{"formula": "VZr2TiN4", "sg": "Cmmm", "xc": "DFT-PBEsol", "atomic volume [Å³/atom]": 10.6}
{"formula": "Ti4ZrS5Se5", "sg": "P3m1, no. 156", "xc": "r2SCAN+D3(BJ)", "atomic volume [Å³/atom]": 21.2}